Calculated properties

compound; case; functional; remark; adsorption energy before reaction (negative if bound) [eV]; reaction energy ΔE, separated reactants → separated products [eV]; energy of reaction from isolated reactants to adsorbed products, before any product desorbs [eV]; desorption energy of the volatile product [eV]
hydrogen-terminated Si(110) surface; "reaction Si3H8(g) + H* → SiH3* + Si2H6(g) (exchange with a surface group; the molecule's Si atom gives one of its own H atoms to the leaving group, and takes the surface's) at a surface Si atom, surface supercell of 1.25 nm²"; HSE06-D3(BJ)//r2SCAN+rVV10; not checked against measurements; -0.49; -0.24; -0.53; 0.29